Simulation summary

1. an isolated pair of neutral Os and Hg atoms, lowest electronic state found, relative to the separate atoms: scalar-relativistic Hartree-Fock (remark: not checked against measurements) V(r = 1 Å) 343.1 eV, V(r = 1.1 Å) 217.9 eV
2. an isolated pair of neutral Re and Tl atoms, lowest electronic state found, relative to the separate atoms: scalar-relativistic CCSD(T) (remark: not checked against measurements; lacks spin-orbit coupling, which matters here) V(r = 2 Å) 5.019 eV, V(r = 2.4 Å) 0.106 eV